Computed values

MgSi₂Se₅ (P2₁) / r2SCAN+rVV10 / average volume per atom: 25.1 A^3/atom
Ta₂S₅ (C2/m) / DFT-r2SCAN / magnetic moment: 0.00 μB/atom
RuO₃ (R-3c) / DFT-r2SCAN / average volume per atom: 10.9 A^3/atom
BiAl₅P₄ (Amm2) / r2SCAN+rVV10 / ΔHf: -0.54 eV/atom
BiHgNa (Pnma) / r2SCAN+rVV10 / average volume per atom: 28.6 A^3/atom
CrSeBr (P-3m1) / r2SCAN+rVV10 / shear modulus of elasticity: 19 GPa / Young's modulus E: 48 GPa
Ru₃TiB₂ (Amm2), non-spin-polarized / DFT-r2SCAN / ΔHf: -0.46 eV/atom
SbBSeS3 (P1) / r2SCAN+rVV10 / magnetic moment: 0.00 μB/atom
InGe (P2₁/m) / DFT-r2SCAN / average volume per atom: 25.2 A^3/atom
LaGeNbSe₅ (P4/nmm) / r2SCAN+rVV10 / ΔHf: -0.85 eV/atom
WSc₂ (P4/nmm) / DFT-r2SCAN / average volume per atom: 21.9 A^3/atom
Sc₂CuO₄ (C2/c) / r2SCAN+rVV10 / magnetic moment: 0.00 μB/atom
Ti₅Si₃C (P6₃/mcm) / DFT-r2SCAN / bulk modulus: 161 GPa
Ta₉Os₇Cu₂Li₁₄O₄₈ (R3) / r2SCAN+U / bulk modulus: 162 GPa
Cs₄Mn₃AsF₁₅ (Cmcm) / r2SCAN+U / ΔHf: -2.83 eV/atom
CuAgI₂ (I-42d), (111) face / r2SCAN+rVV10 / surface formation energy: 0.22 J/m²
chalcopyrite CdSiAs2 (I-42d) / DFT-r2SCAN / ΔHf: -0.20 eV/atom [expt.: formation enthalpy = -74.5 kJ/mol]
PdFeTeO₆ (P312) / the RPA on the spins' coupling (on r2SCAN+U's orbitals) (remark: too small to rank the orders) / RPA ferromagnetic stabilization energy: -3 meV per magnetic atom
AlTi3N5 (P-1) / DFT-r2SCAN / ρ: 4.29 g/cm3 / ΔE vs. competing phases: 97 meV per atom / cohesive energy Ec: 6.21 eV/atom
Co₂MnW (F-43m) / DFT-r2SCAN / magnetic moment: 1.55 μB/atom
Zn₅Ta₃Ba (P-3m1) / DFT-r2SCAN (remark: the magnetic order is undecided) / site magnetic moment (max.): 0.09 μ_B / magnetization: 0.02 T / modulus of the electron spin polarization P(EF): 1 %
Mn₂ZnSiS₅ (Cmm2) / r2SCAN+rVV10 / site magnetic moment (max.): 4.09 μ_B / magnetization: 0.00 T / energy by which FM order is favored over the best competing order: -130 meV per magnetic atom
RhSr₂Se₃F (Pca2₁) / DFT-r2SCAN / average volume per atom: 23.6 A^3/atom
TiPbSe₃ (Pnma) / r2SCAN+rVV10 / ΔHf: -1.01 eV/atom
Mo₅N₄ (R3m) / DFT-r2SCAN / ΔHf: -0.46 eV/atom
Pd₃Nd₂Sb₄ (Pnma) / r2SCAN+rVV10 / average volume per atom: 23.2 A^3/atom
Mn2Cu2ZnAl (C2/m) / DFT-r2SCAN / shear modulus of elasticity: 77 GPa / Young's modulus E: 188 GPa
W₂TaN₅ (Cmcm) / DFT-r2SCAN / average volume per atom: 12.1 A^3/atom
W₃NbO₈ (Pmmm) / r2SCAN+U (remark: the magnetic order is undecided) / site magnetic moment (max.): 1.25 μ_B / magnetization: 0.58 T / modulus of the electron spin polarization P(EF): 100 % / energy by which FM order is favored over the best competing order: 4.9 meV per magnetic atom
HfGe₄Bi₅ (P2/m) / r2SCAN+rVV10 / ΔHf: 0.00 eV/atom
MnCoNaRbSe₃ (P2₁2₁2₁) / DFT-HSE06 / ΔHf: -1.05 eV/atom
MnCoGa2 (P4/mmm), (102) surface / DFT-r2SCAN / surface formation energy: 1.30 J/m²